DFT results

Rh(CH3C(O)CHC(CH2)O)(acac)* → Rh(acac)* + CH3C(O)CHC(CH2)O* on the Rh(211) surface, acac: acetylacetonate / harmonic transition-state theory on RPBE//rev-vdW-DF2 / log10 of the forward rate constant in s⁻¹ at 200 °C 1.9 / log10 of the forward rate constant in s⁻¹ at 300 °C 3.7 / log10 of the forward rate constant in s⁻¹ at 400 °C 4.9 / base-10 logarithm of the per-site reverse rate constant in s⁻¹ at 300 °C and unit coverages 1.3
reaction Ir(EtCp)(cod)* + O* → Ir(cod)* + cyclo[C(CH2CH3)(O)CHCHCHCH]* on Ir(111), cod: 1,5-cyclooctadiene / harmonic transition-state theory on optB88-vdW//rev-vdW-DF2 (remark: the same calculation in rev-vdW-DF2 missed its lab check on barriers; DFT didn't follow the whole path) / log₁₀(k_1/s⁻¹), forward step, per site with θ = 1 for each adsorbed reactant, T = 200 °C 6.9 / log₁₀(k_1/s⁻¹), forward step, per site with θ = 1 for each adsorbed reactant, T = 300 °C 7.8 / log₁₀(k_1/s⁻¹), forward step, per site with θ = 1 for each adsorbed reactant, T = 400 °C 8.5 / base-10 logarithm of the per-site reverse rate constant in s⁻¹ at 300 °C and unit coverages -11.7
NHNH* dissociation to NHN* + H* at the (111) surface of molybdenum / harmonic transition-state theory on optB88-vdW//rev-vdW-DF2 (remark: the same calculation in rev-vdW-DF2 missed its lab check on barriers) / log10 of the forward rate constant in s⁻¹ at 200 °C 6.7 / log10 of the forward rate constant in s⁻¹ at 300 °C 7.8 / log10 of the forward rate constant in s⁻¹ at 400 °C 8.6 / base-10 logarithm of the per-site reverse rate constant in s⁻¹ at 300 °C and unit coverages 2.4 / log10 of the reactive uptake coefficient per gas-surface collision at T = 300 °C 0.0
the reaction CO* → C* + O* on Ru/Si-terminated CsCl-type RuSi(110) / harmonic transition-state theory on rev-vdW-DF2 (remark: this method missed its lab check on barriers; a much lower path may exist) / log10 of the forward rate constant in s⁻¹ at 200 °C -17.4 / log10 of the forward rate constant in s⁻¹ at 300 °C -12.3 / log10 of the forward rate constant in s⁻¹ at 400 °C -8.6 / base-10 logarithm of the per-site reverse rate constant in s⁻¹ at 300 °C and unit coverages -2.7 / log10 of the reactive uptake coefficient per gas-surface collision at T = 300 °C -13.1
CCHCHCHC* + O* → CCHCCHC* + OH* on Ru(0001) / harmonic transition-state theory on r2SCAN+rVV10//rev-vdW-DF2 (remark: the same calculation in rev-vdW-DF2 missed its lab check on barriers; the barrier may be too low, as DFT didn't follow the whole path) / log₁₀(k_1/s⁻¹), forward step, per site with θ = 1 for each adsorbed reactant, T = 200 °C -13.7 / log₁₀(k_1/s⁻¹), forward step, per site with θ = 1 for each adsorbed reactant, T = 300 °C -9.0 / log₁₀(k_1/s⁻¹), forward step, per site with θ = 1 for each adsorbed reactant, T = 400 °C -5.7 / base-10 logarithm of the per-site reverse rate constant in s⁻¹ at 300 °C and unit coverages 1.9
the reaction ScCpCl* → ScCl* + (Cp)* on Al/Sc-terminated Al3Sc(111) / harmonic transition-state theory on optB88-vdW//rev-vdW-DF2 (remark: the same calculation in rev-vdW-DF2 missed its lab check on barriers; DFT didn't follow the whole path) / log10 of the forward rate constant in s⁻¹ at 200 °C -5.0 / log10 of the forward rate constant in s⁻¹ at 300 °C -1.9 / log10 of the forward rate constant in s⁻¹ at 400 °C 0.3 / base-10 logarithm of the per-site reverse rate constant in s⁻¹ at 300 °C and unit coverages 6.9
elementary step SiHCH2CHCH2* → CH2CHCH2* + SiH* on NiSi(111) with mixed Ni/Si termination / harmonic transition-state theory on optB88-vdW//rev-vdW-DF2 (remark: the same calculation in rev-vdW-DF2 missed its lab check on barriers; the surface itself rearranges) / log10 of the forward rate constant in s⁻¹ at 200 °C 4.6 / log10 of the forward rate constant in s⁻¹ at 300 °C 6.3 / log10 of the forward rate constant in s⁻¹ at 400 °C 7.5
elementary step *CH2N → *HCN + *H on the Si/Ti-terminated (131) facet of TiSi2 (C54 structure, a < b < c) / harmonic transition-state theory on rev-vdW-DF2 (remark: this method missed its lab check on barriers) / log10 of the forward rate constant in s⁻¹ at 200 °C 1.9 / log10 of the forward rate constant in s⁻¹ at 300 °C 3.8 / log10 of the forward rate constant in s⁻¹ at 400 °C 5.2
CHCO* + O* → CCO* + OH* on Cu(111) / harmonic transition-state theory on RPBE//rev-vdW-DF2 / log₁₀(k_1/s⁻¹), forward step, per site with θ = 1 for each adsorbed reactant, T = 200 °C 8.3 / log₁₀(k_1/s⁻¹), forward step, per site with θ = 1 for each adsorbed reactant, T = 300 °C 9.1 / log₁₀(k_1/s⁻¹), forward step, per site with θ = 1 for each adsorbed reactant, T = 400 °C 9.6 / base-10 logarithm of the per-site reverse rate constant in s⁻¹ at 300 °C and unit coverages 4.3
reaction Al(CH3)3* → Al(CH3)2* + CH3* on Al/Ni-terminated NiAl(110) precovered with 1.8 (Cp) per nm², 1.64 nm² cell / harmonic transition-state theory on RPBE//rev-vdW-DF2 (remark: may be too fast, as any rise to the separated fragments isn't counted) / log10 of the forward rate constant in s⁻¹ at 200 °C 6.4 / log10 of the forward rate constant in s⁻¹ at 300 °C 7.5 / log10 of the forward rate constant in s⁻¹ at 400 °C 8.2 / common logarithm of the reaction probability per surface collision from the gas phase at 300 °C, layer blocking not included -9.5